Simulation summary

| compound | space group | case | theory | remark | result |
|---|---|---|---|---|---|
| PbBi | R3̄m, no. 166 | - | LAK | doubtful | relative total energy (P4/mmm phase taken as zero) 21.58 meV atom⁻¹ |
| Sb₂SSeI₂ | P2₁/m, no. 11 | -2.4% [001] uniaxial strain, lateral dimensions fixed | PBE+D3(BJ) | - | strain energy per atom 1.937 meV atom⁻¹; tension-positive uniaxial stress -0.877 GPa |